Ti2In (Cmcm) was studied in r2SCAN with spin–orbit coupling, where its MCA constant equals 0.16 MJ/m³ and its MCA energy equals 0.028 meV per magnetic atom.
Within r2SCAN, monoclinic Ni$_{2}$Y$_{3}$La$_{2}$ (No. 12) is found to have a magnitude of e²qQ/h at the Ni site of 20.1 MHz and a highest nuclear quadrupole resonance frequency of nickel of 11.2 MHz.
Within HSE06, N on O's site next to Sr on La's site in rhombohedral LaAlO3 (R-3c) (remark: shallow levels aren't counted) is found to have a lowest stable q of -2 e.
Within HSE06, Cs2CoCrS4 (Fddd) is found to have a theoretical band gap of 1.1 eV.
Within r2SCAN with spin–orbit coupling, tetragonal Co$_{12}$CrV$_{3}$ (No. 123) is found to have a MCA constant of 0.024 MJ/m³, a MCA energy of 0.0016 meV per magnetic atom, a μ₀H_a of 0.14 T, a dimensionless magnetic hardness (κ) of 0.40 and a theoretical (BH)_max of 32 kJ/m³.
Within r2SCAN with spin–orbit coupling, Pt2VGa (P4/mmm) is found to have an orbital moment of Ga for c-axis magnetisation of -0.002 μB and a Ga orbital moment for magnetization along the a axis of -0.003 μB.
orthorhombic GaSr$_{3}$P$_{3}$ (No. 64) was studied in r2SCAN+rVV10 and r2SCAN, where its polaron mass for holes equals 0.87 m0.
triclinic CuEuK$_{2}$Cl$_{6}$ (No. 2) was studied in r2SCAN+U+rVV10, where its magnetization M equals 0.6 Bohr magnetons per atom.